Compound; Symmetry; System; Theory; Remark; Result
VNbC2; R-3m; -; RPBE; -; "DOS near EF (about ±0.2 eV) 0.451 states/eV per atom; average Fermi velocity 4.689 10⁵ m/s"
AuSbO2; R-3m; at 2.5 GPa; PBEsol; doubtful; DOS near EF (about ±0.2 eV) 0.084 states/eV per atom